Computed values

Calculations on a film of IrTa on Al₂O₃ with r2SCAN with HSE06 band edges (remark: a learned potential made the glass; doubtful) yield a hole barrier of 4.279 eV.
With r2SCAN with HSE06 band edges, we obtain for largely disordered NbNi on amorphous Al2O3 with 2 O/nm² between them (remark: a learned potential made the glass; doubtful) a hole barrier of 4.434 eV.